First-principles data

1. NaCuHgSnSe4 (I-4), +2.4% biaxial strain in the (110) plane, other dimensions held: SCAN0 computed direct gap E_g,dir 1.350 eV